DFT results

compound; system; theory; remark; result
an adatom of Bi on free-standing monolayer PdSe2 (pentagonal); -; rev-vdW-DF2; not checked against measurements; binding energy of the free neutral atom to the sheet (positive if bound) 1.92 eV
β-silicon nitride; Au at the Si position, in its lowest form at each charge; HSE06; "the supercell may bias an open shell's anisotropy; not checked against measurements"; "ΔEf (q = -2, EF = E_VBM) at a hydrostatic volume change ΔV/V0 = -1.5% 347 meV; ΔEf (q = -2, EF = E_VBM) at a hydrostatic volume change ΔV/V0 = +1.5% -356 meV; ΔE_form (-2% biaxial strain, (001) plane, q = -2, EF at VBM) 588 meV; ΔE_form (+2% biaxial strain, (001) plane, q = -2, EF at VBM) -723 meV; formation enthalpy change of the defect in charge state -2 with uniaxial loading along [100] to -1% strain, preferred orientation, Fermi energy at the valence-band edge -20 meV; formation enthalpy change of the defect in charge state -2 with uniaxial loading along [100] to +1% strain, preferred orientation, Fermi energy at the valence-band edge -192 meV"
free-standing (010) slab of polar orthorhombic (Pca21) HfO₂ with 6 cation layers; polar axis c, with 1 × (O added as a peroxide) on each face per 26 Å² cell; r2SCAN+rVV10; "not checked against measurements; the k-mesh can miss a band edge"; bulk-referenced electron affinity (average of the two surfaces) 2.82 eV
gaseous WF(OH); name: fluoro(hydroxo)tungsten; PBE0-D3(BJ)//ωB97X-D3(BJ); "the singlet is spin-contaminated, so the true gap is probably about twice this; a ground state's spin is unsure"; electronic energy of the singlet state with respect to the triplet state 0.24 eV